DFT results

With dielectric-dependent r²SCAN hybrid on r²SCAN geometries, we obtain for Cr_Si at the Si core of the Lomer edge dislocation in silicon carbide in F-43m, No. 216 (Burgers vector 1/2⟨110⟩, line along ⟨110⟩, glide plane (001), core structure: 5/7 ring, one defect per 12.3 Å of line) (remark: the same calculation in r2SCAN missed its lab check in Si; the crystal between the cell's cores is strongly sheared) a defect–dislocation binding energy for q = 0, positive for attraction of 0.75 eV.